{"compound": "a free-standing (111) film of 6 cation layers cut from polar orthorhombic (Pca21) HfO2", "system": "polar axis c, 1×2 cell, with 2 × (OH⁻ added on the positive face and H⁺ added on the negative face), doped with 2 La for Hf and 1 O vacancy per 90 Å² cell, dopants in the outermost cation layer at the polarization's negative face", "method": "one-shot HSE06 on r²SCAN+rVV10 orbitals and geometries", "remark": "not checked against measurements; includes a lasting rearrangement of the host", "solution energy (taking up hexagonal La2O3 and giving off monoclinic HfO2) [eV per La]": -1.109}